With r2SCAN, we obtain for ordered Na0.5Li0.5CrF4 in Immm (remark: doubtful: it includes the strain energy of another functional's geometry) an energy relative to the composition-weighted average of LiCrF4 and NaCrF4 in their P2/m forms of 10.11 meV/atom.